Simulation summary

compound; symmetry; functional; net magnetic moment [μB/atom]
CdLi2GeSe4; I-4, No. 82; r2SCAN+rVV10; 0.00